DFT results

| crystal | symmetry | theory | result |
|---|---|---|---|
| rhombohedral MgSi2 | R-3m, rhombohedral | r2SCAN | calculated band gap 0.0 eV |
| rhombohedral FeKF6 | R-3m, rhombohedral | r2SCAN | energy of formation -2.4 eV/atom |